LaAlCO (space group P6<sub>3</sub>mc) was studied in LDA (remark: doubtful: it includes the strain energy of another functional's geometry), where its formation energy from the elements equals -1.54 eV/atom.

BaCaCuAg (space group Amm2) was studied in PBEsol, where its electronic density of states near the Fermi level (within about 0.2 eV) equals 0.642 states/eV per atom, its mean Fermi speed equals 4.341 10⁵ m/s, its G<sub>Hill</sub> equals 13.73 GPa, its isotropic Young's modulus in the Voigt–Reuss–Hill (VRH) scheme equals 35.72 GPa, its direction-averaged Drude plasma frequency equals 3.790 eV and its orientation-averaged ρλ product equals 17.62 10⁻¹⁶ Ω m².

HfNiBi (space group F-43m) (-3% biaxial strain in the (110) plane) was studied in PBEsol+DMFT, where its maximum long-time d-shell magnetic moment in the paramagnetic phase equals 0.029 Bohr magnetons, its largest equal-time local magnetic moment of any d shell equals 0.968 Bohr magnetons and its quasiparticle mass enhancement equals 1.051.

Within PBEsol+DMFT, ZrTiAu (space group Imma) is found to have a maximum long-time d-shell magnetic moment in the paramagnetic phase of 0.266 Bohr magnetons, a largest equal-time local magnetic moment of any d shell of 1.665 Bohr magnetons and a quasiparticle mass enhancement of 1.121.

Within PET-MAD-S 1.6 (machine-learned potential), In<sub>3</sub>BN<sub>2</sub>As<sub>2</sub> (space group Cm) (remark: without LO-TO splitting) is found to have a highest-frequency Γ mode without LO–TO splitting of 860 cm⁻¹.

Within PBEsol, Na<sub>3</sub>AgO<sub>2</sub> (space group Ibam) is found to have a total (electronic + ionic) dielectric constant of 7.6.

Cd5ZnTe6 (space group P3m1) was studied in PBEsol (remark: without LO-TO splitting), where its highest-frequency Γ mode without LO–TO splitting equals 183 cm⁻¹.

Within r²SCAN+SOC, BaPdCuGa (space group R3m) is found to have a formation energy from the elements of -0.48 eV/atom.

ScZrRh<sub>2</sub> (space group Fm-3m) was studied in PBEsol, where its compression modulus equals 167 GPa.

Within PBEsol, Zr<sub>2</sub>PdAu<sub>3</sub> (space group P4mm) is found to have a C<sub>33</sub> of 318.8 GPa, a C<sub>44</sub> of 69.53 GPa and a Poisson's ratio (Voigt–Reuss–Hill average) of 0.351.

Sc4InN2S (space group P-6m2) (on the lattice of Sc4InC2S) was studied in LDA, where its calculated E<sub>gap</sub> equals 0.00 eV.

Within r2SCAN, Cs4HFBr2 (space group P2/m) (remark: doubtful) is found to have a hole effective mass (harmonic mean over directions) of 2.461 m0.